Al(CH3)3 adsorbed on Mo(110) with an I precoverage of 5.3 nm⁻², 1.12 nm² surface supercell | rev-vdW-DF2 | net Bader charge on the adsorbate: -0.05 e | work function change on adsorption: 0.32 eV | highest harmonic wavenumber of the adsorbate: 2999 cm-1
adsorbed CH2OH on Ru(10-15) bearing 0.6 preadsorbed 4-isopropyltoluene (p-cymene) molecules per nm², 1.69 nm² cell, cymene: p-cymene | rev-vdW-DF2 (remark: the search may have missed a lower arrangement of the layer) | net Bader charge on the adsorbate: -0.26 e | work function change on adsorption: -0.03 eV | highest harmonic wavenumber of the adsorbate: 3267 cm-1
Al(CH3) adsorbed on Al/Ru-terminated RuAl(110) | rev-vdW-DF2 | net Bader charge on the adsorbate: 1.04 e | work function change on adsorption (one adsorbate per 1.01 nm²): -0.19 eV | highest harmonic wavenumber of the adsorbate: 3022 cm-1
ZrCp(NMe2)3 adsorbed on bare GaAs(110), coverage 0.74 per nm², intact | r²SCAN+rVV10 | net Bader charge on the adsorbate: 0.09 e | vacuum level shift on adsorption: -1.10 eV
Hf(NH3)CpCl3 adsorbed on Hf/N-terminated HfN(100) | rev-vdW-DF2 (remark: an adsorbate's ring lies on the surface, and has nearly left its metal) | net Bader charge on the adsorbate: -1.35 e | work function change on adsorption (one adsorbate per 1.54 nm²): -0.35 eV | highest harmonic wavenumber of the adsorbate: 3452 cm-1
SiHCl3 adsorbed on Si-terminated C54-TiSi2(111) precovered with 8.8 Br per nm², 1.36 nm² cell | rev-vdW-DF2 (remark: the surface itself rearranges; the layer has a lower arrangement that the search missed; the search may have missed a lower arrangement of the layer; may include a further rebuilding of the surface; the layer is metastable) | net Bader charge on the adsorbate: -0.01 e | work function change on adsorption: 0.12 eV | highest harmonic wavenumber of the adsorbate: 2243 cm-1
pyridine adsorbed on hydroxylated monoclinic ZrO2(001), with 7.5 bridging OH per nm², adsorbed as the whole molecule, 0.93 per square nanometre | r²SCAN+rVV10 | net Bader charge on the adsorbate: 0.06 e | vacuum level shift on adsorption: -1.11 eV
CH3NCH2 adsorbed on a silicon-terminated Mo3Si(110) slab precovered with 14.8 nitrogen atoms per nm², 1.35 nm² surface supercell | rev-vdW-DF2 (remark: the surface itself rearranges; the layer rearranges into a lower form than its reference; the layer has a lower arrangement that the search missed; may include a further rebuilding of the surface) | net Bader charge on the adsorbate: -1.28 e | work function change on adsorption: -0.42 eV | highest harmonic wavenumber of the adsorbate: 3000 cm-1
CO2* on CO-precovered Rh(211), 5.6 CO nm⁻², 1.07 nm² surface supercell | rev-vdW-DF2 | net Bader charge on the adsorbate: -0.01 e | work function change on adsorption: -0.06 eV | highest harmonic wavenumber of the adsorbate: 2339 cm-1
H2 adsorbed on Ir(211) with an O precoverage of 9.1 nm⁻², 1.09 nm² surface supercell | rev-vdW-DF2 (remark: a pose with a barely broken bond is lower; an adsorbed state may be short-lived; the layer has a lower arrangement that the search missed; the search may have missed a lower arrangement of the layer) | net Bader charge on the adsorbate: 0.00 e | work function change on adsorption: -0.02 eV | highest harmonic wavenumber of the adsorbate: 4268 cm-1
Zr(C2H5)Cp2Cl adsorbed on Al-terminated D023-ZrAl3(110) | rev-vdW-DF2 | net Bader charge on the adsorbate: -0.16 e | work function change on adsorption (one adsorbate per 2.45 nm²): -0.55 eV | highest harmonic wavenumber of the adsorbate: 3161 cm-1
amorphous Al2O3 bearing 7.2 OH per nm², with adsorbed CF3, adsorbed as the whole molecule, 0.90 per square nanometre | r²SCAN+rVV10 (remark: one small patch, and a learned potential made the glass; the surface is metastable, as it has a lower form) | net Bader charge on the adsorbate: -0.05 e | vacuum level shift on adsorption: 0.00 eV | magnitude of the adsorbate's Hirshfeld spin moment: 0.94 μB
SiH4 adsorbed on Si-terminated CoSi2(111) precovered with 2.7 (Cp) per nm², 1.49 nm² cell | rev-vdW-DF2 (remark: the search may have missed a lower arrangement of the layer) | net Bader charge on the adsorbate: 0.00 e | work function change on adsorption: -0.01 eV | highest harmonic wavenumber of the adsorbate: 2180 cm-1
adsorbed SiCl4 on the Ni-terminated δ-phase Ni2Si(100) slab (lattice parameters b < a < c) with a preadsorbed CO coverage of 5.7 nm⁻², 1.05 nm² surface supercell | rev-vdW-DF2 | net Bader charge on the adsorbate: 0.01 e | work function change on adsorption: -0.29 eV | highest harmonic wavenumber of the adsorbate: 601 cm-1
CH2CHCH2 on Al/Co-terminated CoAl(110) with 6.6 preadsorbed AlCl per nm², 0.91 nm² surface supercell | rev-vdW-DF2 (remark: an adsorbed state may be short-lived) | net Bader charge on the adsorbate: -0.34 e | work function change on adsorption: -0.05 eV | highest harmonic wavenumber of the adsorbate: 3136 cm-1
CO on Al/Ir-terminated IrAl(110) with 6.8 preadsorbed Al(CH3) per nm², 1.02 nm² surface supercell | rev-vdW-DF2 | net Bader charge on the adsorbate: -0.39 e | work function change on adsorption: 0.35 eV | highest harmonic wavenumber of the adsorbate: 1876 cm-1
SiH3(NMe2) adsorbed on fluorinated anatase TiO2(001), with 4.7 terminal F per nm², adsorbed as the whole molecule, 0.78 per square nanometre | r²SCAN+rVV10 (remark: the real surface's reconstruction is left out) | net Bader charge on the adsorbate: 0.39 e | vacuum level shift on adsorption: -0.71 eV
Al(CH3) adsorbed on Al-terminated Al3Ti(110) precovered with 5.7 Al(CH3) per nm², 1.4 nm² surface supercell | rev-vdW-DF2 (remark: the layer has a lower arrangement that the search missed; the search may have missed a lower arrangement of the layer) | net Bader charge on the adsorbate: 0.01 e | work function change on adsorption: -0.03 eV | highest harmonic wavenumber of the adsorbate: 3032 cm-1
Al(CH3)2Cl adsorbed on Al/Rh-terminated RhAl(110) precovered with 3.0 PF3 per nm², 1.01 nm² cell | rev-vdW-DF2 | net Bader charge on the adsorbate: 0.27 e | work function change on adsorption: -0.14 eV | highest harmonic wavenumber of the adsorbate: 3065 cm-1
Al(CH3)2 adsorbed on Al-terminated γ-TiAl(110) precovered with 17.5 Al per nm², 1.37 nm² surface supercell | rev-vdW-DF2 (remark: an adsorbed state may be short-lived) | net Bader charge on the adsorbate: 0.27 e | work function change on adsorption: 0.05 eV | highest harmonic wavenumber of the adsorbate: 3000 cm-1
GeH4 on clean InP(110), adsorbed as the whole molecule, 0.68 per square nanometre | r²SCAN+rVV10 | net Bader charge on the adsorbate: 0.02 e | vacuum level shift on adsorption: -0.25 eV
SiH3CH3 adsorbed on Ni/Si-terminated NiSi(111) precovered with 0.6 iPr-dad per nm², 1.54 nm² cell, iPr-dad: 1,4-diisopropyl-1,4-diazabutadiene | rev-vdW-DF2 (remark: an adsorbed state may be short-lived) | net Bader charge on the adsorbate: -0.03 e | work function change on adsorption: -0.04 eV | highest harmonic wavenumber of the adsorbate: 3014 cm-1
W(CO)6 on unpassivated, bare Al(111), adsorbed as the whole molecule, 0.91 per square nanometre | r²SCAN+rVV10 (remark: at best metastable, as a reacted form is lower in r2SCAN+rVV10; some Bader basins are ill defined) | net Bader charge on the adsorbate: -0.08 e
SiH(NMe2)3 adsorbed on 4H-SiC(0001), with one H on each top Si atom, adsorbed as the whole molecule, 1.02 per square nanometre | r²SCAN+rVV10 | net Bader charge on the adsorbate: -0.01 e | vacuum level shift on adsorption: -0.31 eV